At the LAK on r2SCAN geometries level, a Ga atom (bonded to 4 O; to 5 O without the defect; 2.09 Å from the defect) at an O vacancy (charge +2; the missing O was bonded to 3 In and 1 Ga; nearest metals Ga at 2.1 Å, In at 2.4 Å, In at 2.4 Å, In at 2.6 Å and In at 3.1 Å) in amorphous InGaZnO4 of low density (5.53 g/cm³) (remark: such values missed their lab check; a learned potential made the glass) shows a quadrupole coupling C_Q of ⁷¹Ga of 14.2 MHz.